DFT results

Al2SiO5 in non-crystalline form, reaction Al-O + HBr → Al-Br + H-O of one molecule with one Al-O bond, at one 1.92 Å bond picked for a low transition state and for a low product, with the attacked Al bonded to 5 O, and the leaving O to 3 Al at angles of 124° and 127° to the bond, in the product
functional: r2SCAN+rVV10
remark: a learned potential made the glass; other bonds change too
distance from the attacked Al to the leaving O: 2.86 Å
distance from the attacked Al to the molecule's Br: 2.44 Å
distance from the molecule's Br to the transferred H: 2.02 Å
distance from the leaving O to the transferred H: 1.00 Å